Computed values

formula, space group, theory, main component Vzz of the EFG tensor at K [×10²¹ V/m²], EFG asymmetry (K), absolute value of the nuclear quadrupole coupling constant of potassium [MHz], highest ν_NQR(K) [MHz], main component Vzz of the EFG tensor at Li [×10²¹ V/m²], EFG asymmetry (Li)
KLiPO3F·H2O, P21/c, r2SCAN, -1.22, 0.46, 1.79, 0.924, 0.073, 0.63